Formula & Space group & Functional & Effective density of valence states at 300 K [per cm³] & Distance to the next valence band of its spin [eV] & Distance to the valence top of the other spin [eV] \\
\hline
Ce3Au3Sb4 & I-43d & r2SCAN+rVV10 & 4.9e+20 & 0.00 & 0.04 \\